According to r²SCAN, RaAg2SiS4 in I222, orthorhombic has a formation energy per atom of -1.04 eV atom⁻¹.
At the r²SCAN level, AcPtGeO6 in P312, trigonal shows a formation energy per atom of -1.90 eV atom⁻¹.
According to r²SCAN, La6Rh2C in P2_1/c, monoclinic has a formation energy per atom of -0.45 eV atom⁻¹.
According to r²SCAN+U, InV(PO4)2 in C2/m, monoclinic has a formation energy per atom of -2.46 eV atom⁻¹.
At the r²SCAN+U level, PbCrSbO6 in P-31c shows a formation energy per atom of -1.67 eV atom⁻¹.
According to r²SCAN, Ca3SiO5 in Cm has a formation energy per atom of -3.25 eV atom⁻¹. In experiments on Ca3SiO5 (phase not stated), the formation enthalpy is -2931 kJ/mol (298 K).
According to r²SCAN+rVV10, GeSb2Se4 in R3m, rhombohedral has a formation energy per atom of -0.23 eV atom⁻¹.
At the r²SCAN+U+rVV10 level, MnNBr3 in C2/m shows a formation energy per atom of -0.68 eV atom⁻¹.
According to r²SCAN+rVV10, RbTlMgCl4 in P2_1/m, monoclinic has a formation energy per atom of -1.94 eV atom⁻¹.
At the r²SCAN level, Sr2Au2Sn in C2/c shows a formation energy per atom of -0.80 eV atom⁻¹.
According to r²SCAN, BaSr6Ir in C2/c has a formation energy per atom of -0.13 eV atom⁻¹.
According to r²SCAN+rVV10, Cs2Ce2PaSe6 in C2/m, monoclinic has a formation energy per atom of -1.91 eV atom⁻¹.
At the r²SCAN level, ScMg3Ni4 in P4/mmm, tetragonal shows a formation energy per atom of -0.18 eV atom⁻¹.
According to r²SCAN+rVV10, K2PbPuSe4 in P2/m, monoclinic has a formation energy per atom of -1.38 eV atom⁻¹.
According to r²SCAN+rVV10, K8O3I2 in C2/m, monoclinic has a formation energy per atom of -1.32 eV atom⁻¹.
At the r²SCAN level, Ta2CuGa3 in P6_3/mmc, hexagonal shows a formation energy per atom of -0.28 eV atom⁻¹.